magnesium zinc oxide MgZn6O7 in Imm2, neutral oxygen vacancy (V_O) (site 1 of 4), 28-atom cell, from the pure elements by r2SCAN meta-GGA -> E_f 5.1 eV
intermetallic CaMgY2 in P4mm, neutral antisite yttrium on the magnesium sublattice (Y_Mg), 32-atom cell, from the pure elements by GGA-PBEsol -> E_f 0.6 eV
rubidium calcium chloride RbCaCl3 in R3c, neutral antisite rubidium on the calcium sublattice (Rb_Ca), 40-atom cell, from the pure elements by HSE06 hybrid DFT (remark: doubtful: it includes the strain energy of another functional's geometry) -> E_f 6.0 eV
HfSTe in P21/m, neutral sulfur interstitial (S_i), 24-atom cell, from the pure elements by HSE06+D3(BJ) (remark: doubtful: it includes the strain energy of another functional's geometry) -> E_f 0.5 eV
tantalum niobium molybdenum carbide Ta4NbMoC3 in P3m1, neutral tantalum vacancy (V_Ta) (site 1 of 4), 36-atom cell, from the pure elements by OFR2 (remark: doubtful: it includes the strain energy of another functional's geometry) -> E_f 5.0 eV
ZrNbSi2As2 in P4mm, neutral niobium vacancy (V_Nb), 24-atom cell, from the pure elements by MS-B86bl (remark: doubtful: it includes the strain energy of another functional's geometry) -> E_f 4.0 eV
aluminum niobium oxide AlNbO4 in P21212, neutral oxygen vacancy (V_O) (next to 1 Al and 2 Nb), 24-atom cell, from the pure elements by r2SCAN meta-GGA -> E_f 6.7 eV
intermetallic Pt3Cu7 in P-1, neutral platinum vacancy (V_Pt) (next to 10 Cu and 2 Pt), 30-atom cell, Pt-rich by HSE06 hybrid DFT (remark: doubtful: it includes the strain energy of another functional's geometry) -> E_f 1.5 eV
intermetallic Sr2Au3Zn4Al in P-4m2, neutral strontium vacancy (V_Sr), 30-atom cell, from the pure elements by AM05 (remark: doubtful: it includes the strain energy of another functional's geometry) -> E_f 3.7 eV
Si6Ge5Sn in Pm, neutral Si vacancy (site 1 of 6), 24-atom cell, from the pure elements by PET-OMat-S (machine-learned potential) -> E_f 2.5 eV
Ti2Mo2S5Se3 in P3m1, neutral molybdenum vacancy (V_Mo) (next to 3 S and 3 Se), 36-atom cell, from the pure elements by optPBE-vdW (remark: doubtful: it includes the strain energy of another functional's geometry) -> E_f 5.3 eV
intermetallic Ca3La2 in R-3m, neutral calcium interstitial (Ca_i), 35-atom cell, Ca-rich by r2SCAN meta-GGA -> E_f 1.9 eV
intermetallic Pd2AuAg2In2 in C2/m, neutral boron interstitial (B_i), 28-atom cell, from the pure elements by PET-OMat-S (machine-learned potential) -> E_f 1.3 eV
ruthenium copper sulfide RuCu3S4 in I-42m, neutral antisite sulfur on the ruthenium sublattice (S_Ru), 32-atom cell, from the pure elements by DFT-LDA (remark: doubtful: it includes the strain energy of another functional's geometry) -> E_f 1.2 eV
intermetallic Sc4RuAg in P4/mmm, neutral silver vacancy (V_Ag), 24-atom cell, from the pure elements by optPBE-vdW (remark: doubtful: it includes the strain energy of another functional's geometry) -> E_f 1.4 eV
scandium zirconium gallium nitride Sc2ZrGaN in P4/mmm, neutral scandium interstitial (Sc_i), 40-atom cell, from the pure elements by PET-MAD-S 1.6 (machine-learned potential) -> E_f 4.2 eV
Al3PAsSb in P3m1, neutral P vacancy (site 2 of 2), 48-atom cell, from the pure elements by GGA-PBEsol -> E_f 3.6 eV
SrPd2Zn in C2/m, neutral Zn vacancy (site 2 of 2), 36-atom cell, from the pure elements by PET-OMAD-S (machine-learned potential) -> E_f 1.6 eV
intermetallic YAl6 in P4/nbm, neutral oxygen interstitial (O_i), 28-atom cell, Al-rich by LAK (remark: doubtful: it includes the strain energy of another functional's geometry) -> E_f -3.6 eV
strontium manganese iron oxide Sr2MnFeO6 in P4/mmm, neutral antisite manganese on the iron sublattice (Mn_Fe), 40-atom cell, from the pure elements by HSE06 hybrid DFT (remark: doubtful: it includes the strain energy of another functional's geometry) -> E_f -0.9 eV
La8P3NTe4 in R-3m, neutral tellurium interstitial (Te_i), 32-atom cell, from the pure elements by PET-OMAD-S (machine-learned potential) -> E_f -1.1 eV
Ga9NAs8 in P31m, neutral antisite arsenic on the gallium sublattice (As_Ga) (site 1 of 4), 36-atom cell, from the pure elements by optPBE-vdW (remark: doubtful: it includes the strain energy of another functional's geometry) -> E_f 1.7 eV
InGa2TeSe2 in P3m1, neutral Ga vacancy (next to 1 In and 3 Te), 48-atom cell, from the pure elements by r²SCAN+D3(BJ) -> E_f 2.3 eV
intermetallic PtCu6Zn in P4/mmm, neutral copper vacancy (V_Cu) (site 1 of 2), 32-atom cell, from the pure elements by BEEF-vdW (remark: doubtful: it includes the strain energy of another functional's geometry) -> E_f 0.7 eV